r²SCAN on HSE06 geometries run on monoclinic HfO2 in P2_1/c, monoclinic, W dopant on a Hf site adjacent to a La dopant on a Hf site, charge +2, spin 1/2, about C1 symmetry, nucleus: O with 1 O at 2.09 Å and 4 Hf at 2.19 to 2.56 Å, with the most spin finished: eQV_zz/h at the ¹⁷O nucleus = -6.90 MHz, Voronoi atomic spin population ρ = 0.472 electrons
LDA run on polar orthorhombic (Pca21) Hf0.5Zr0.5O2 with Mg on 6.25% of the cation sites and Nb on 12.5% of the cation sites, stress-free, one quasi-random Hf13Zr13Nb4Mg2O64 cell, single domain, axis 1 the long one and 3 along the polarization as counted from fluorite (remark: not checked against measurements) finished: e33 = -1.61 C m⁻², e31 = -1.59 C m⁻², e32 = -1.63 C m⁻², e15 = -0.18 C m⁻², e24 = 0.76 C m⁻²
r2SCAN run on amorphous In-Zn-O with In:Zn = 5:1, O atom (bonded to 3 In; 2.95 Å from the defect) at interstitial H (charge -1; as H on metal; nearest metals In at 1.9 Å, In at 2.0 Å, In at 2.9 Å, In at 3.1 Å and In at 3.3 Å) (remark: such values missed their lab check; a learned potential made the glass; usually not the lowest form at this charge; includes a lasting rearrangement of the glass) finished: C_Q (e²qQ/h) of ¹⁷O = 3.23 MHz, ηQ = 0.23
rev-vdW-DF2//r²SCAN+rVV10 run on α-cristobalite SiO2(101) with 4.9 NH2 per nm², etch step (*O)3Si(NH2) + H2O(g) → (*O)3Si(OH) + NH3(g) (H2O replacing NH2), 1.63 nm² cell (remark: r2SCAN+rVV10 missed its lab check on barriers; the surface is metastable, as it has a lower form) finished: ΔE‡ relative to the adsorbed reactants = 1.32 eV, transition-state energy relative to the separated reactants = 0.81 eV, energy barrier for the back reaction from the adsorbed product complex = 1.36 eV
HSE06 on r²SCAN geometries run on In-Ga-Zn oxide (amorphous, 3:1:1 metal atomic ratio), Zn atom (neighbours O at 1.94, 2.00, 2.15 and 2.17 Å; H at 1.68 Å; nearest metal In at 2.88 Å; 1.45 Å from the defect) at an O vacancy holding one H (charge +1; as H on metal; the missing O was bonded to 2 In and 2 Zn; nearest metals Zn at 1.5 Å, In at 2.2 Å, In at 2.3 Å, Zn at 2.3 Å and Zn at 3.4 Å) (remark: such values missed their lab check; a learned potential made the glass) finished: ⁶⁷Zn quadrupole coupling constant (C_Q) = -13.1 MHz, ηQ = 0.69
r²SCAN+rVV10 run on monoclinic (P21/c) HfO2 with La on 9.38% of the cation sites and V on 9.38% of the cation sites, stress-free, one quasi-random Hf26La3V3O64 cell (remark: not checked against measurements; the polar phase is strongly distorted) finished: relative energy (polar Pca2_1 phase = 0) = 13.0 meV per formula unit
r²SCAN+rVV10 run on clean (111) surface of copper, C atom (bonded to 2 H and 2 C; one of 2 alike) of intact adsorbed (1,3-cyclohexadiene)(methylcyclopentadienyl)iridium, coverage 0.67 per nm² (remark: partly dissociated, with a bond stretched by over 18%) finished: shortest C-H bond distance = 1.09 angstrom, largest bonded C–H distance = 1.10 angstrom, shortest C-C bond distance = 1.51 angstrom, length of the longest carbon–carbon bond = 1.54 angstrom, vertical position with respect to the top non-H surface atom prior to adsorption = 4.9 angstrom
r²SCAN+rVV10 run on an adatom of Mn on free-standing monolayer 2H-MoS2 (remark: not checked against measurements) finished: E_form of the neutral defect relative to bulk α-Mn = 2.19 eV
r²SCAN + one-dimensional multiphonon theory with HSE06 coupling run on beta-Ga2O3 in C2/m, monoclinic, vacancy on the O sublattice adjacent to a Ca dopant on a Ga site, on the O site with 3 Ga neighbours at a mean 1.91 Å and the Ga site with 6 O neighbours at a mean 2.00 Å, net spin 1 μB at charge 0 and 0 μB at charge -1, in a metastable form at charge -1 (remark: one charge is never the lowest (negative U); near or past the s-wave limit, so it only shows fast capture; such values missed their lab check badly, and real capture can be far faster) finished: direct NMP electron capture cross section, 300 K, charge state 0 = 7.6e-14 cm²
LAK ΔSCF on r²SCAN geometries run on monoclinic ZrO2(010) between TiN(001) electrodes, Ti atom (bonded to 5 N at 2.05 to 2.16 Å; 2.1 Å from the defect's centre; in the electrode's outer plane) at an O vacancy (2.0 Å into the monoclinic ZrO2(010) from the electrode's outer plane) in a stack (remark: atoms' shifts narrowly missed their lab check; one small model of the interface; the stack has a lower, rebuilt form; the stack's own moments are left out) finished: ΔEB(Ti 2p) relative to the same atom in the defect-free system = -0.31 eV
RPBE//rev-vdW-DF2 run on the reaction Ti(NH2)Cp2* → TiCp2* + NH2* on N/Ti-terminated TiN(100) (remark: this method puts whole depositions too far uphill) finished: reaction energy with each species adsorbed separately = 0.97 eV
PBEsol on HSE06 geometries run on diamond-cubic Ge in Fd-3m, cubic, substitutional Si atom adjacent to a substitutional N atom, at the measured lattice, charge 0, spin 1/2, about Cs symmetry, nucleus: Ge with 4 Ge at 2.44 to 2.45 Å, 2.44 Å from the atom with the most spin finished: Voronoi atomic spin population ρ = 0.033 electrons
LAK on r²SCAN geometries run on underdense amorphous InGaZnO4 of density 5.53 g/cm³, O atom (neighbours Ga at 1.86 Å (which has 4 O), In at 2.10 Å (4 O), In at 2.12 Å (5 O); 2.66 Å from the defect) at an O vacancy holding one H (charge 0; as H on metal; the missing O was bonded to 1 In, 1 Ga and 1 Zn; nearest metals Ga at 1.7 Å, Zn at 2.2 Å, In at 2.3 Å, Ga at 2.8 Å and Ga at 3.3 Å) (remark: a learned potential made the glass; it may ionize in a larger cell; this form is never the stable one in HSE06) finished: s-channel spin population in the atom's projector augmented-wave sphere = 0.008 electrons, spin-up minus spin-down p occupancy of the atom's PAW sphere = 0.060 electrons
RPBE//r²SCAN+rVV10 run on clean amorphous Al2O3 surface, reaction AlCl3* + NH3(g) → AlCl3(NH3)* at a top Al atom (originally bonded to 3 O), 1.11 nm² cell (remark: not checked against measurements; a state may be metastable; one patch of a glass that a learned potential made) finished: ligand uptake energy (negative = exothermic) = -0.80 eV
r²SCAN on HSE06 geometries run on C-type Y2O3, vacancy on the Y sublattice adjacent to a N dopant on an O site, charge -3, spin 1/2, on the Y site with 6 O at a mean 2.28 Å, about C1 symmetry, nucleus: O with 4 Y at 2.22 to 2.38 Å, 2.89 Å from the atom with the most spin finished: eQV_zz/h at the ¹⁷O nucleus = -1.09 MHz, Voronoi atomic spin population ρ = 0.024 electrons
binary-encounter-Bethe (BEB) theory on G0W0 levels//ωB97X-D3(BJ) run on gaseous CoH(iPr-amd), name: (N,N'-diisopropylacetamidinato)hydridocobalt (remark: not checked against measurements) finished: peak total electron-impact ionisation cross-section = 30.3 Å², position of the maximum in the electron ionisation cross-section = 80 eV
ωB97M-V/SMD//B3LYP-D4 run on first intermediate in the aqueous cleavage of the Si-O bond of Si(OH)3-OC(O)CH3 (a cluster model of deposited SiO2) by HF, 3 further explicit waters, etchant at 1 mol/L, associative path; at this point: adduct finished: Si-O Wiberg bond order (bond to the leaving group) = 0.39, intrinsic atomic orbital partial charge on the central silicon atom = 1.92 e, IAO charge q(O) of the leaving atom = -0.57 e, Si-F WBO (newly formed bond) = 0.52
r²SCAN on HSE06 geometries run on monoclinic ZrO2 in P21/c, Ta on Zr's site next to interstitial O, charge 0, spin 1/2, about C1 symmetry, nucleus: Zr with 7 O at 2.06 to 2.30 Å, 3.12 Å from the atom with the most spin (remark: this charge is never the stable one; the isotropic part lacks core polarization; in a test radical the isotropic part was over 25% off the all-electron value) finished: axial hyperfine parameter b of ⁹¹Zr (defined by A∥ = a + 2b) = 0.22 MHz
PBEsol on rescaled r²SCAN geometries run on hexagonal Ru in P6_3/mmc, hexagonal, N_i-O_i defect pair, 96-site supercell, 3.16 Å apart, sharing 1 host neighbour, N beside 6 Ru, O beside 4 Ru (remark: not checked against measurements) finished: binding energy of the complex (positive if association is favoured) = -0.163 eV
LC-ωPBE-D3(BJ)/SMD//B3LYP-D4 run on NH3-assisted hydrolysis of the Si–Si bond in the silicon cluster model Si(SiH3)2(OH)-SiH3 in aqueous solution, 3 further explicit waters, etchant at 1 mol/L, direct path with no adduct (remark: this method missed its lab check) finished: ΔG‡ at 25 °C (maximum rise in G from the reactants or any prior minimum) = 68.7 kJ/mol, base-10 logarithm of the per-bond Eyring rate in s⁻¹ at 25 °C and an etchant concentration of 1 mol L⁻¹ = 0.8
r²SCAN+rVV10 on r²SCAN geometries run on an extra Ir atom in amorphous AlN, charge -1, Fermi level at mid-gap, mean over cells' lowest sites (remark: not checked against measurements; a learned potential made the glass) finished: heat of solution relative to bulk Ir = 2.35 eV, E_sol (ref. free Ir atom) = -5.23 eV
HSE06 run on C_i near the SiO2/4H-SiC(11-20) interface, 0.7 Å into the amorphous SiO2 from interface 2, bonded to 1 C + 1 O at charge +2, bonded to 1 O + 2 Si at charge -2, Fermi level at the VBM of 4H-SiC, against graphite (remark: one site in one model; not checked against measurements) finished: E_f (q = +2) = -0.58 eV
harmonic transition-state theory on r²SCAN+rVV10//rev-vdW-DF2 run on the reaction AlCl3* → AlCl2* + Cl* on Al/Ni-terminated NiAl(110) precovered with 2.4 acac per nm², 1.64 nm² cell, acac: acetylacetonate (remark: the same calculation in rev-vdW-DF2 missed its lab check on clean surfaces' barriers; the saddle has no imaginary mode on a rigid slab; may be too fast, as any rise to the separated fragments isn't counted) finished: 200 °C forward rate constant, log10(k/s⁻¹) = 10.7, 300 °C forward rate constant, log10(k/s⁻¹) = 10.9, 400 °C forward rate constant, log10(k/s⁻¹) = 11.1, common logarithm of the reaction probability per surface collision from the gas phase at 300 °C, layer blocking not included = 0.0
HSE06 run on an adatom of Au on free-standing monolayer WSe2 (2H) under 2% biaxial compression (remark: such sites, shapes and spins missed their lab check) finished: total magnetic moment (spin only) in charge state +1 = 0.0 μ_B, nearest-neighbor Au–Se distance in charge state +1 = 2.72 angstrom, height of the Au atom above the outermost atomic plane (q = +1) = 1.99 angstrom, atomic charge of Au by Bader partitioning, total charge +1 = 0.25 e, total magnetic moment (spin only) in charge state 0 = 1 μ_B, nearest-neighbor Au–Se distance in charge state 0 = 2.62 angstrom